{"compound": "Sr2TiPd3As4", "space_group": "P-4m2", "system": "neutral strontium-on-titanium antisite, 40-atom supercell, referenced to the pure elements", "method": "r2SCAN+rVV10", "formation energy [eV]": 0.19}
{"compound": "In2AlSb3", "space_group": "Cmc21", "system": "magnesium replacing aluminum, 1 of 4 replaced", "method": "PBEsol", "density of states within about 0.4 eV of the Fermi level [states/eV per atom]": 0.341}
{"compound": "dihafnium nitride", "space_group": "P-3m1", "method": "r2SCAN", "density of states within about 0.2 eV of the Fermi level [states/eV per atom]": 0.671, "mean Fermi velocity [10⁵ m/s]": 3.483}
{"compound": "MnRhTe", "system": "(110)-oriented slab, roughly 11 angstroms thick, using the ordered phase's crystallographic axes, outermost manganese atoms replaced by cadmium", "method": "vdW-DF2", "work function [eV]": 4.69}
{"compound": "hcp cobalt metal", "system": "substitutional tantalum, 1 of 36 replaced", "method": "r2SCAN", "density of states within about 0.4 eV of the Fermi level [states/eV per atom]": 0.824, "spin polarisation near the Fermi level [%]": -65.99, "net spin moment of the cell [μB]": 57.19, "largest spin moment on one atom [μB]": 1.798}
{"compound": "KNaZnO2(001) surface", "space_group": "C2/c", "system": "film thickness 4.4 Å", "method": "r2SCAN", "ionization potential [eV]": 3.81}
{"compound": "Rb2MgMnF6", "space_group": "P4/mmm", "system": "silver replacing magnesium, 1 of 4 replaced", "method": "r2SCAN", "remark": "not the ground state", "lattice constant a [Å]": 5.922, "lattice constant c [Å]": 4.172, "mean distance from the doped site to its 6 nearest neighbours [Å]": 2.323, "change in volume per atom [%]": 2.700}
{"compound": "magnesium tin nitride", "system": "(100)-oriented slab, thickness ≈ 9 Å, indexed as {10-10} in the underlying hexagonal cell, Pb substituted for the outermost Sn", "method": "MGGAC", "ionization potential [eV]": 4.92}
{"compound": "YHfCoAs2", "space_group": "P63mc", "system": "neutral arsenic-on-hafnium antisite, 30-atom supercell, referenced to the pure elements", "method": "PET-OMat-S+D3(BJ) (machine-learned potential)", "formation energy [eV]": 2.98}
{"compound": "RhPb2", "space_group": "I4/mcm", "method": "PBEsol", "density of states within about 0.4 eV of the Fermi level [states/eV per atom]": 0.562}
{"compound": "CeAl2Ge2", "space_group": "P-3m1", "system": "neutral Ce vacancy, 30-atom cell", "method": "PBEsol", "remark": "doubtful", "density of states within about 0.4 eV of the Fermi level [states/eV per atom]": 1.552, "spin polarisation near the Fermi level [%]": 34.01, "net spin moment of the cell [μB]": 2.484, "largest spin moment on one atom [μB]": 0.702}
{"compound": "Pt6AgIn", "space_group": "P4/mmm", "system": "nickel replacing silver, 1 of 4 replaced", "method": "mBEEF", "density of states within about 0.4 eV of the Fermi level [states/eV per atom]": 0.871}
{"compound": "CaCu2Al", "space_group": "R-3m", "system": "(11-20) surface, 12.6 Å film", "method": "HSE06", "computed band gap [eV]": 0.00}
{"compound": "Hf3RhCoCuAl3", "space_group": "P-6", "system": "neutral copper-on-hafnium antisite, calculated in a cell of 27 atoms", "method": "r2SCAN+SOC", "density of states within about 0.4 eV of the Fermi level [states/eV per atom]": 0.459}
{"compound": "BiInS3", "space_group": "Pnma", "system": "(001) surface, 19.5 Å film", "method": "HSE06", "electron affinity [eV]": 4.01}
{"compound": "NbRh", "space_group": "P21/m", "system": "(001) surface, 9.7 Å film", "method": "PBEsol", "density of states within about 0.2 eV of the Fermi level [states/eV per atom]": 0.848}
{"compound": "MgZr3Pt2PdAl2(110) surface", "space_group": "Amm2", "system": "film thickness 6.9 Å", "method": "PET-OMAD-S (machine-learned potential)", "surface energy [J/m²]": 1.84}
{"compound": "CaZnIn", "space_group": "Pnma", "system": "neutral missing indium atom, calculated in a cell of 24 atoms", "method": "r2SCAN", "density of states within about 0.4 eV of the Fermi level [states/eV per atom]": 0.425}
{"compound": "Pd6Au2Ag", "space_group": "C2/m", "method": "HSE12s", "computed band gap [eV]": 0.00}
{"compound": "Ga2Al2PSb3", "space_group": "Cm", "system": "(010) surface, 8.4 Å film", "method": "r2SCAN", "electron affinity [eV]": 4.05}
{"compound": "Y3IrPd2Al3(10-10) surface", "space_group": "P-62m", "system": "film thickness 18.1 Å", "method": "r2SCAN+SOC", "density of states within about 0.2 eV of the Fermi level [states/eV per atom]": 0.607}
{"compound": "NaSrAs(110) surface", "space_group": "F-43m", "system": "film thickness 12.6 Å", "method": "SOGGA", "computed smallest direct gap [eV]": 0.943}
{"compound": "Cu3VS3Se", "space_group": "R3m", "system": "Br substituting for S, 1 in 12", "method": "PET-OMat-S (machine-learned potential)", "substitution energy [eV]": 0.58}
{"compound": "Si3Ge2Sn", "space_group": "Cm", "method": "PBEsol", "remark": "without LO-TO splitting", "highest zone-center phonon frequency [cm⁻¹]": 465}
{"compound": "KAuS3(001) surface", "space_group": "C2/c", "system": "film thickness 13.8 Å", "method": "HSE06", "electron affinity [eV]": 2.56}
{"compound": "LiLuC2O6", "space_group": "R-3", "system": "Y substituting for Lu, 1 in 4", "method": "PBEsol+U", "computed widest gap near the Fermi level [eV]": 4.346, "computed gap between filled and empty levels [eV]": 4.346}
{"compound": "SrCuMnSe3(010) surface", "space_group": "P21/m", "system": "film thickness 7.8 Å", "method": "PBEsol", "net magnetic moment [μB per atom]": 0.67}
{"compound": "ScCrO4", "space_group": "Cmcm", "method": "r2SCAN", "lattice constant a [Å]": 5.619, "lattice constant b [Å]": 8.403, "lattice constant c [Å]": 6.568}
{"compound": "NbSnS2Se2", "space_group": "P-3m1", "system": "aluminum replacing tin, 1 of 4 replaced", "method": "r2SCAN+D3(BJ)", "density of states within about 0.4 eV of the Fermi level [states/eV per atom]": 0.322}
{"compound": "Sc2V2O7", "space_group": "C2/m", "method": "HSE06", "remark": "doubtful: the cells may differ in a second way, such as a distortion that only some of them made, so their differences needn't come from the stated change", "computed band gap [eV]": 1.29}
{"compound": "Pd4Al(001) surface", "space_group": "P213", "system": "film thickness 6.6 Å", "method": "MS-B86bl", "work function [eV]": 4.51}
{"compound": "ordered Cs0.75Rb0.25ScS2", "space_group": "R3m", "method": "PBEsol", "elastic constant C44 [GPa]": 24.97, "highest zone-centre vibration of the computed cell [cm⁻¹]": 321.1, "energy of mixing from CsScS2 and RbScS2 in the R3m structure [meV/atom]": 3.273, "Poisson's ratio (Hill average)": 0.259, "longitudinal speed of sound in a polycrystal [km/s]": 4.785, "transverse speed of sound in a polycrystal [km/s]": 2.727}